ωB97M-V//ωB97X-D3(BJ) gives gaseous SnF4(PMe3) (name: tetrafluoro(trimethylphosphine)tin) a P 3p component of the MO emptied upon vertical ionization of 40 %, a F 2p component of the MO emptied upon vertical ionization of 28 %, a C 2p component of the MO emptied upon vertical ionization of 9 %, a H 1s component of the MO emptied upon vertical ionization of 8 %, a P 3s component of the MO emptied upon vertical ionization of 4 % and a root-mean-square radius of the orbital emptied on vertical ionisation of 2.0 angstrom.